## Si dangling bond (backed by three Si) with added Br near the interface of SiO2 on Si0.75Ge0.25(001) strained to Si, in the Si0.75Ge0.25, 0.8 Å away from interface 2
HSE results
remark: one site in one model; the site was built around H, so may be tight; a lower structure may be missing; not checked against measurements
passivation reaction energy relative to Br2 molecules, with the Fermi level at Si0.75Ge0.25 midgap (negative if exothermic): -1.25 eV
ΔE_pass for HBr → 1/2 H2 passivation (exothermic < 0), EF at midgap of Si0.75Ge0.25: -0.70 eV